Computed values

[HSE06 ΔSCF on r²SCAN geometries] low-density a-InGaZnO4 model with ρ = 5.24 g·cm⁻³, O atom (neighbours Ga at 1.83 Å (which has 4 O), Zn at 2.02 Å (4 O), In at 2.08 Å (5 O); 2.63 Å from the defect) at interstitial H (charge -1; as H on metal; nearest metals Ga at 1.5 Å, Ga at 2.8 Å, Zn at 3.0 Å, Ga at 3.1 Å and Zn at 3.7 Å) (remark: not checked against measurements; a learned potential made the glass; usually not the lowest form at this charge; without the cell's charged background, about 0.2 eV higher per unit of positive charge): oxygen 1s core-level binding energy minus its mean value in the film without defects = -0.40 eV